DFT (LDA) run on orthorhombic Hf₂NbTi₅Si₈ (hafnium niobium titanium silicide) [#25], sodium substituting for hafnium (NaHf) (site 1 of 2), sublattice concentration 1/4 finished: near-Fermi-level density of states (DOS, window half-width ≈ 0.4 eV) = 0.604 states/eV per atom
DFT-PBEsol run on rhombohedral MgAu₂PbSn₂ intermetallic [#160], germanium substituting for tin (GeSn) (3-fold site), doped with 7.14% germanium finished: near-Fermi-level density of states (DOS, window half-width ≈ 0.4 eV) = 0.390 states/eV per atom
DFT-PBEsol run on monoclinic TiMoAl₄ intermetallic [#12] finished: near-Fermi-level density of states (DOS, window half-width ≈ 0.4 eV) = 0.482 states/eV per atom, shear modulus (VRH average) = 83.79 GPa, E_Hill = 207.7 GPa
DFT-PBEsol run on tetragonal PbSiGe₂ [#115], neutral missing germanium atom (VGe), calculated in a cell of 32 atoms finished: near-Fermi-level density of states (DOS, window half-width ≈ 0.4 eV) = 0.297 states/eV per atom
DFT-PBEsol run on orthorhombic HfTiGe₂Si₂ [#22], scandium substituting for titanium (ScTi), doped with 16.7% scandium finished: near-Fermi-level density of states (DOS, window half-width ≈ 0.4 eV) = 0.366 states/eV per atom
DFT-PBEsol run on tetragonal YRu₂Si₂ (yttrium ruthenium silicide) [#139] finished: near-Fermi-level density of states (DOS, window half-width ≈ 0.4 eV) = 0.489 states/eV per atom
DFT-PBEsol run on rhombohedral SrLaFe₂O₆ (strontium lanthanum iron oxide) [#155], neutral lanthanum on the iron site (LaFe), calculated in a cell of 40 atoms finished: near-Fermi-level density of states (DOS, window half-width ≈ 0.4 eV) = 0.362 states/eV per atom, electron spin polarization in an energy window around E_F = -59.18 %, total magnetic moment per cell = 21.34 Bohr magnetons, highest spin magnetic moment among all atomic sites = 2.756 Bohr magnetons
DFT-PBEsol run on dhcp Al [#194] finished: near-Fermi-level density of states (DOS, window half-width ≈ 0.4 eV) = 0.386 states/eV per atom